DFT results

When rhombohedral PbSnPBi (R3m, rhombohedral) is calculated with PBE+D3(BJ), the cell volume per atom is 37 A^3/atom.
When tetragonal KNa2SbCl6 (P4/m, tetragonal) is calculated with PET-MAD-S 1.6 (machine-learned potential), the cell volume per atom is 31 A^3/atom.